{"compound": "CH3OH on the hfac-covered Ru(0001) surface (1.3 hfac nm⁻²)", "system": "1.59 nm² cell, hfac: hexafluoroacetylacetonate", "method": "optB88-vdW//rev-vdW-DF2", "remark": "the same calculation in rev-vdW-DF2 missed its lab check on clean surfaces", "ΔE_ads (negative for stable adsorption) [eV]": -1.24}
{"compound": "Ni(CH2CHCH2)2* on Ni/Si-terminated NiSi(111) precovered with 1.7 CH2CHCH2/nm²", "system": "1.16 nm² cell", "method": "r2SCAN+rVV10//rev-vdW-DF2", "remark": "the same calculation in rev-vdW-DF2 missed its lab check on clean surfaces; the layer rearranges into a higher form than its reference, and a lower one may exist", "ΔE_ads (negative for stable adsorption) [eV]": -2.37}
{"compound": "Ti(OiPr)4 adsorbed on bare GaAs(110)", "system": "coverage 0.55 per nm², intact", "method": "RPBE-D3//r2SCAN+rVV10", "remark": "the same calculation in r2SCAN+rVV10 missed its lab check", "binding energy to the surface (negative if bound) [eV]": -1.30}
{"compound": "ethanol on the clean Ni(100) surface", "system": "coverage 1.04 per nm², intact", "method": "rev-vdW-DF2", "remark": "the same calculation in r2SCAN+rVV10 missed its lab check", "binding energy to the surface (negative if bound) [eV]": -0.74}
{"compound": "N2H4 adsorbed on Mo(321) with a precoverage of 2.7 CH2CHCH2 nm⁻²", "system": "1.11 nm² cell", "method": "rev-vdW-DF2", "remark": "this method missed its lab check on clean surfaces; the layer rearranges into a higher form than its reference, and a lower one may exist", "ΔE_ads (negative for stable adsorption) [eV]": -1.37, "change in adsorption energy relative to the clean surface (positive = weaker binding) [eV]": 0.51}
{"compound": "SiH2Cl2 adsorbed on the Si-terminated (011) surface of MnP-type RhSi (axes b < a < c) with 10.1 F per nm² adsorbed beforehand", "system": "1.58 nm² cell", "method": "rev-vdW-DF2", "remark": "this method missed its lab check on clean surfaces; the surface itself rearranges; the layer rearranges into a lower form than its reference; the layer has a lower arrangement that the search missed; may include a further rebuilding of the surface", "ΔE_ads (negative for stable adsorption) [eV]": -0.43}
{"compound": "BF3 adsorbed on Si(111), with one Cl on each top Si atom", "system": "coverage 0.87 per nm², intact", "method": "HSE06-D3//r2SCAN+rVV10", "remark": "not checked against measurements", "binding energy to the surface (negative if bound) [eV]": -0.14}
{"compound": "ZrCl4 adsorbed on AlN(10-10) with one OH on each top Al and one H on each top N", "system": "coverage 1.08 per nm², intact", "method": "ωB97M-V//r2SCAN+rVV10", "remark": "not checked against measurements; the surface is metastable, as it has a lower form", "binding energy to the surface (negative if bound) [eV]": -2.55}
{"compound": "SiI3CH3 on the Si/Ti-terminated C54 TiSi2(131) surface (a < b < c setting)", "method": "rev-vdW-DF2", "remark": "this method missed its lab check; an adsorbate has partly split; some starts fell apart, so it may be short-lived", "ΔE_ads (negative for stable adsorption) [eV]": -2.74, "formation energy with CH4(g), SiH4(g), HI(g) and H2(g) as reference species [eV]": -4.70}
{"compound": "NH2 adsorbate on bixbyite In2O3(111) bearing 3.4 bridging F per nm² from fluorination", "system": "coverage 0.56 per nm², intact", "method": "HSE06-D3//r2SCAN+rVV10", "remark": "not checked against measurements", "binding energy to the surface (negative if bound) [eV]": -1.06}
{"compound": "SiH3Cl(ads) on NiSi2(111) (Si-term., 7.8 CO/nm² preadsorbed)", "system": "1.15 nm² cell", "method": "r2SCAN+rVV10//rev-vdW-DF2", "remark": "the same calculation in rev-vdW-DF2 missed its lab check on clean surfaces; the surface itself rearranges; the layer rearranges into a lower form than its reference; an adsorbed state may be short-lived; the layer has a lower arrangement that the search missed; the layer is metastable", "ΔE_ads (negative for stable adsorption) [eV]": -0.40, "change in adsorption energy relative to the clean surface (positive = weaker binding) [eV]": -0.10}
{"compound": "Cl(ads) on NbSi2(10-12) (Si termination, N precoverage 3.9 nm⁻²)", "system": "1.53 nm² cell", "method": "rev-vdW-DF2", "remark": "this method missed its lab check on clean surfaces; the surface itself rearranges; the layer rearranges into a lower form than its reference; the search may have missed a lower arrangement of the layer", "ΔE_ads (negative for stable adsorption) [eV]": -3.76, "change in adsorption energy relative to the clean surface (positive = weaker binding) [eV]": -0.03}
{"compound": "CH3Cl on the (101) face of Al/Cu-terminated θ-CuAl2", "method": "r2SCAN+rVV10//rev-vdW-DF2", "remark": "the same calculation in rev-vdW-DF2 missed its lab check", "ΔE_ads (negative for stable adsorption) [eV]": -0.30, "ΔE_form with CH4, HCl and H2 gases as the energy reference [eV]": 0.64}
{"compound": "adsorbed Ir(CH2CHCH2)3 on Ir(111) with preadsorbed O at 7.4 atoms/nm²", "system": "1.61 nm² cell", "method": "rev-vdW-DF2", "remark": "this method missed its lab check on clean surfaces", "ΔE_ads (negative for stable adsorption) [eV]": -1.29}
{"compound": "hexafluoroacetylacetone (enol) adsorbed on bare wurtzite ZnO(10-10)", "system": "coverage 0.75 per nm², intact", "method": "rev-vdW-DF2//r2SCAN+rVV10", "remark": "not checked against measurements; at best metastable, as a reacted form is lower in r2SCAN+rVV10", "binding energy to the surface (negative if bound) [eV]": -1.51}
{"compound": "Si2Cl6 adsorbed on silicon-terminated IrSi(011) (lattice axes b < a < c) with a precoverage of 10.2 P per nm²", "system": "1.57 nm² cell", "method": "RPBE//rev-vdW-DF2", "remark": "the same calculation in rev-vdW-DF2 missed its lab check on clean surfaces", "ΔE_ads (negative for stable adsorption) [eV]": 0.58, "change in adsorption energy relative to the clean surface (positive = weaker binding) [eV]": 0.17}